Calculated properties

[ωB97M-V/SMD//B3LYP-D4 with no outer waters] aqueous [VOF2(HF)(H2O)2]⁺, distorted octahedral, singlet: partial charge on V from IAO population analysis = 1.61 e, average IAO charge per F ligand = -0.44 e, partial charge of the coordinated HF group in the intrinsic atomic orbital basis = 0.05 e, mean IAO partial charge on the H₂O ligands = 0.25 e, intrinsic atomic orbital (IAO) partial charge of the oxo ligand = -0.28 e, q_IAO(most positive H) = 0.521 e
[ωB97M-V/SMD//B3LYP-D4 with no outer waters] [Ag(C2H3O2)(H2O)2] in aqueous solution, distorted T-shaped, singlet, ligand bound by 1 carboxyl O; ligand, in any protonation state: acetate: HOMO eigenvalue = -9.409 eV, LUMO eigenvalue (state may have diffuse character) = 0.441 eV, ΔG_solv (implicit solvent) = -131.9 kJ/mol, net dipole moment = 10.89 D
[DFT-r2SCAN] ordered Hf0.5Zr0.5O2 (#7), N_{i} defect, chemically ordered alloy, most stable configuration at every charge state (remark: not checked against measurements): (0/−) thermodynamic transition level above the valence band edge = 1.87 eV, pressure coefficient of the (0/-1) transition level relative to the valence band maximum = -13 meV/GPa, shift per unit pressure of the (0/-1) trap depth measured from the conduction band edge, E_C − E_T = 26 meV/GPa
[DD-r²SCAN] beta-Si3N4 (P63/m), vacancy of N, on the N site with 3 Si neighbours at a mean 1.73 Å, net spin 1 μB at charge +2 and 0 μB at charge +1 (remark: one charge is never the lowest (negative U); such values missed their lab check): effective phonon energy ħΩ in charge state +2, along the +2/+1 configuration coordinate = 34 meV, Franck–Condon shift d_FC in charge state +1, from the geometry of charge state +2 = 1.67 eV, HR factor, q = +1, starting at the q = +2 geometry = 37, effective phonon energy ħΩ in charge state +1, along the +2/+1 configuration coordinate = 42 meV, emission linewidth at 0 K for electron capture by the +2 charge state = 0.66 eV
[r²SCAN+rVV10] pseudomorphic Nb on Ag(110) (remark: this method missed its lab check on wetting): energy cost per film atom of growing monolayer 1 from strain-free bulk metal (negative when wetting is favoured) = 2.05 eV, formation energy per atom of monolayer 2 relative to the unstrained bulk metal = -0.23 eV, formation energy per atom of monolayer 3 relative to the unstrained bulk metal = 0.05 eV, γ(1 ML/substrate) − γ(bare substrate), with μ_metal = E_bulk = 2.79 J m⁻², monolayer binding energy per adatom, relative to atoms in vacuum, for the first ML (> 0 if bound) = 4.71 eV, energy per atom for the first ML to go subsurface, under the outermost substrate layer = -0.73 eV
[r²SCAN ΔSCF on r²SCAN+rVV10 geometries] bare NiAl(110), N atom (bonded to 2 H and N) of intact adsorbed N2H4, coverage 1.08 per nm² (remark: not checked against measurements): N 1s binding energy shift with respect to N bound to 2 H and another N in gaseous N2H4 (adsorbate-free surface's work function added) = -1.31 eV, N 1s BE shift due to initial-state effects (reference: N attached to 2 H and one other N in an isolated N2H4 molecule, after addition of the work function of the surface without adsorbate) = 1.64 eV, final-state contribution to the N 1s core-level shift relative to N bonded to 2 H and N in gas-phase N2H4 after adding the work function of the adsorbate-free surface = -2.95 eV
[HSE06 ΔSCF on r²SCAN+rVV10 geometries] α-cristobalite SiO2(101) surface with 4.9 single silanol groups per nm², O atom (in a molecule with no bond to the surface; bonded to C; accepting 2 H bonds from O) of intact adsorbed acetone, surface concentration Γ = 0.61 nm⁻² (remark: its lab check passed, but had no case like this): O 1s BE (vs. E_vac of the adsorbate-free surface, one-point calibration to experiment) = 538.40 eV, O 1s core-level shift with respect to the substrate line = 0.45 eV
[RPBE//rev-vdW-DF2] the reaction SiH2CH2CHCH2* → SiHCH2CHCH2* + H* on Si-terminated PtSi(011) (axes b < a < c): reaction barrier measured from the adsorbed reactant = 0.26 eV
[detailed balance with unit sticking on RPBE//rev-vdW-DF2] AlF3 adsorbate on Rh(111) (remark: the same calculation in rev-vdW-DF2 missed its lab check on binding energies): log10 k_des(200 °C) in s⁻¹ = 10.7, log10 k_des(300 °C) in s⁻¹ = 11.6, log10 k_des(400 °C) in s⁻¹ = 12.2
[HSE06 on r²SCAN geometries] amorphous In-Zn oxide (In:Zn = 1:1), O atom (bonded to 2 In and 1 Zn; to 3 In and 1 Zn without the defect; 3.91 Å from the defect) at an O vacancy (charge +2; the missing O was bonded to 3 In and 1 Zn; nearest metals In at 2.1 Å, Zn at 2.5 Å, In at 2.6 Å, In at 2.6 Å and In at 3.5 Å) (remark: such values missed their lab check; a learned potential made the glass; includes a lasting rearrangement of the glass): electric quadrupole coupling constant C_Q of the O-17 nucleus = 3.20 MHz
[r²SCAN on HSE06 geometries] zinc-blende GaAs (#216), V_{Ga}–O_{As} center, charge -1, spin 1/2, about Cs symmetry, nucleus: Ga with 4 As at 2.43 to 2.48 Å, 2.43 Å from the atom with the most spin, mean of 2 alike: integrated spin magnetization in the atom's Voronoi volume = 0.008 electrons
[DFT-PBEsol] anatase polymorph of TiO2 with 1 Nd and 1 Ta incorporated substitutionally at Ti sites for every 8 formula units, lowest-energy configuration found, relaxed to zero stress, space group P1, parent anatase axes with a ≤ b, single domain at 0 K and constant strain (remark: the same calculation in r2SCAN+rVV10 missed its lab check; the cell is polar, so this may be a frozen ferroelectric's response): directionally averaged static relative permittivity ε_r = 42.7, zero-frequency relative permittivity along a = 52.1, static ε_r along b = 50.1, static permittivity parallel to the c axis = 25.9